DFT results

We ran r2SCAN+rVV10 on La4Mg3MnBi4 in P-42m, no. 111 (remark: the magnetic order is undecided) and found that its max. atomic moment is 4.21 Bohr magnetons, its saturation magnetization is 0.09 T, its absolute DOS spin polarization at E_F is 24 % and its energy advantage of parallel spin alignment over the best alternative arrangement is 0.0 meV per magnetic atom. We ran r2SCANh on Sr3Bi3O7 in P21/m and found that its calculated min. direct gap is 1.92 eV, its calculated band gap with SOC is 1.79 eV, its D_calc is 6.53 g/cm^3 and its energy above the lowest-energy combination of other phases is 20 meV atom⁻¹. When K4Cu2Te2S in Pbcn is calculated with r²SCAN, the average volume per atom is 36.5 Å^3/atom. We ran HSE on rutile hafnium oxide and found that its net magnetization is 0.00 μB/atom. We ran a search for surface states (r2SCAN+rVV10) on TeO3 in R-3c (remark: may differ on a face or cut of like energy) and found that its calculated band gap of the surface at the semilocal level is 0.70 eV. When interstitial H in Li9Ir8Al19 in P-31m is calculated with r²SCAN, the single-atom hydrogen binding energy in the host is -0.52 eV, the volume change on inserting one H atom is 4.1 Å³ and the change in total cell magnetisation on addition of one hydrogen atom is 0.00 Bohr magnetons. We ran r²SCAN on RbLa2InO5 in Pnma, no. 62 and found that its average volume per atom is 16.9 Å^3/atom. When the (10-11) surface of BaBe3O4 in P-62c is calculated with r²SCAN, the specific surface energy is 1.20 J m⁻². When Sr2La3In2TaO12(-112) in P-1, no. 2 is calculated with r²SCAN, the valence band maximum below the vacuum level is 5.66 eV. We ran HSE on Ca2Y2Mn2O9 in P321, no. 150 and found that its average volume per atom is 12.0 Å^3/atom. When HP1-silicon disulfide is calculated with r2SCAN, without spin-orbit coupling, over all directions, the electron band mass is 0.76 m_0. When KNaGa2Ti4O12 in P21/m, no. 11 is calculated with r²SCAN, the shear modulus is 34 GPa and the Young's modulus is 89 GPa. We ran r²SCAN on MgGaI3 in Pnma, no. 62 and found that its average volume per atom is 36.4 Å^3/atom. We ran r²SCAN on NbV3Re4 in I4/mmm, no. 139 and found that its calculated band gap E_g is 0.00 eV. When Li5In2SbTe2S6 in P2 is calculated with r2SCAN+rVV10, the bulk modulus is 34 GPa. When NdPtSb(310) in F-43m, no. 216 is calculated with r²SCAN, the specific surface energy is 1.16 J m⁻². When Cs2Ba3Ag18 in R-3m, no. 166 is calculated with r2SCAN+rVV10, the shear modulus is 11 GPa and the Young's modulus is 29 GPa. When tetragonal perovskite barium titanate is calculated with r²SCAN, the ΔE_f is -3.42 eV atom⁻¹. Measurements on it find a formation enthalpy of -1647 kJ/mol (298 K). We ran r²SCAN on LaZr3C2N2(01-18) in R-3m, no. 166 (remark: on (01−18), nearest to N) and found that its r2SCAN NH3* dissociation barrier is 0.34 eV and its transition-state (TS) energy for NH3 splitting at the r2SCAN level is -0.39 eV. We ran r²SCAN on BeAl2SiP4 in I-42m, no. 121 and found that its ΔE_f is -0.57 eV atom⁻¹. When MgCdS2 in Pna21, no. 33 (start: r²SCAN) is calculated with GW (G₀W₀@r2SCAN), the calculated band gap E_g is 3.91 eV. We ran r2SCAN+rVV10 on Cs2Sc4S5 in P-1, no. 2 and found that its ΔE_f is -1.86 eV atom⁻¹. We ran r2SCAN+rVV10 on AcRhO3 in Pnma, no. 62 and found that its ΔE_f is -2.43 eV atom⁻¹. When PaTc3B2(20-21) in P6/mmm, no. 191 is calculated with r²SCAN, the specific surface energy is 2.25 J m⁻².